Calculated properties

Crystal, Space group, Functional, Remark, Average bond length from Re to its 12 closest atoms [Å]
V3MnRe2Co3Pt3, P-1, r²SCAN, doubtful, 2.660
Mn3ReAu4Ga8, Fmm2, PBEsol, -, 2.716